## CaSc2Se4 in #227
HSE results
computed minimum direct band gap: 2.61 eV
computed Eg (with SOC): 2.47 eV
computed lowest direct bandgap including spin-orbit interaction: 2.47 eV

## Na2(IO3)(OH) in #31
HSE results
computed minimum direct band gap: 5.02 eV
computed Eg (with SOC): 4.84 eV
computed lowest direct bandgap including spin-orbit interaction: 4.93 eV

## CBrF3 (Halon 1301) in #14
r2SCAN+rVV10 results
computed minimum direct band gap: 5.44 eV

## Rb2Zn3PtF12 in R-3m
HSE results
computed minimum direct band gap: 4.09 eV
computed Eg (with SOC): 4.10 eV
computed lowest direct bandgap including spin-orbit interaction: 4.14 eV

## KUWO6 in #74
HSE results
computed minimum direct band gap: 2.53 eV

## LiMnInCl4 in #11
r2SCAN+U+rVV10 results
computed minimum direct band gap: 3.91 eV

## BaCaCuF6 in #74
r²SCAN results
computed minimum direct band gap: 1.37 eV

## (N2H6)(BF4)2 in #2
HSE results
computed minimum direct band gap: 10.46 eV
computed Eg (with SOC): 10.43 eV

## Na3Mn2SbO6 in #12
HSE results
computed minimum direct band gap: 2.73 eV
computed Eg (with SOC): 2.73 eV

## EuLuCuTe3 in #63
HSE results
computed minimum direct band gap: 1.21 eV

## NaSrAsO4 in Pnma
HSE results
computed minimum direct band gap: 5.57 eV
computed Eg (with SOC): 5.57 eV

## C8H10K2N2Zn in #15
HSE results
computed minimum direct band gap: 6.09 eV
computed Eg (with SOC): 6.09 eV